DFT results

HSE06 ΔSCF on r2SCAN+rVV10 geometries predicts that a surface N atom (bonded to 3 H and Al; donating an H bond to Br, donating 2 H bonds to N; 0.1 Å below the adsorbate-free surface's top heavy atom) beside reacted HBr (split into Br (with no bond to the surface) and H (on N)) on AlN(0001), with NH2 on three in four of the top Al atoms and NH3 on the rest (coverage 1.00 per nm²) (remark: its lab check passed, but had no case like this; the slab has an unscreened polarization field; the slab's own field lowers the top's lines by roughly 0.55 eV against the substrate's; other products may be lower) has a core-level N 1s binding energy (from the vacuum level of the adsorbate-free surface, calibrated to one measured line) of 403.02 eV and a core-level N 1s binding-energy shift (relative to the substrate's own line) of 2.26 eV.